{"formula": "4H-SiC", "sg": "P63mc", "case": "F on C's site next to a vacancy of Si, 4H polytype, charge -2, spin 1/2, on the hexagonal site of Si and the quasi-cubic site of C, about C1 symmetry, nucleus: C with 3 Si at 1.83 to 1.84 Å, with the most spin", "xc": "r2SCAN on HSE06 geometries", "remark": "in a test radical the isotropic part was over 25% off the all-electron value", "A_iso(¹³C) [MHz]": 166, "dipolar ¹³C hyperfine coupling constant T (A∥ = a_iso + 2T) [MHz]": 60.9}